First-principles data

When the isolated Zn adatom on Cu(111) at an A step (square microfacet) is calculated with transition-state theory on r2SCAN+rVV10 (remark: this method missed its lab check on barriers), the k_edge per path for hopping along the step foot (T = 25 °C) is 6.7e+07 s⁻¹, the k_edge per path for hopping along the step foot (T = 100 °C) is 5.9e+08 s⁻¹, the k_edge per path for hopping along the step foot (T = 250 °C) is 7.2e+09 s⁻¹ and the k_edge per path for hopping along the step foot (T = 400 °C) is 2.9e+10 s⁻¹. When Cr/Ir(111) (single adatom, B step, triangular microfacet) is calculated with transition-state theory on PBEsol with r2SCAN+rVV10's prefactor (remark: the same calculation in r2SCAN+rVV10 missed its lab check on barriers), the k_edge per path for hopping along the step foot (T = 25 °C) is 930000 s⁻¹, the k_edge per path for hopping along the step foot (T = 100 °C) is 1.7e+07 s⁻¹, the k_edge per path for hopping along the step foot (T = 250 °C) is 4.7e+08 s⁻¹ and the k_edge per path for hopping along the step foot (T = 400 °C) is 3e+09 s⁻¹.